| Crystal | Symmetry | System | Theory | Remark | CBM effective mass [mₑ] |
|---|---|---|---|---|---|
| GeSnO4 | C2 | - | optB88-vdW | - | 0.68 |
| tetragonal AlGaCu2Te4 | I-4 | - | PBE | - | 0.07 |
| rhombohedral CdMgSiGeO6 | R3 | - | r²SCAN | - | 0.32 |
| orthorhombic Mo3WTe8 | Pmm2 | +0.8% biaxial strain in the (010) plane | rev-vdW-DF2 | doubtful | 0.51 |
| Ruddlesden-Popper Sr2SnO4 | I4/mmm | +2% biaxial strain in the (100) plane | vdW-DF-cx | - | 0.35 |
| monoclinic GeSiN2O | Cm | -1.5% biaxial strain in the (001) plane | GLLB-SC | - | 0.46 |
| K3FeF6 | Fm-3m | - | PBEsol | doubtful | 9.09 |
| tetragonal Ta2AgLaO7 | I-4m2 | -3% uniaxial strain along [110] | PBE | - | 0.52 |
| hexagonal BePbSSe | P6_3mc | - | r²SCAN | - | 0.36 |
| monoclinic Al4As3Sb | Cm | - | PBE | - | 0.12 |
| monoclinic ZrGeO4 | P2/c | - | PBE | doubtful | 1.41 |
| rhombohedral ZrHfSnSrO6 | R3m | - | PBE | doubtful | 0.93 |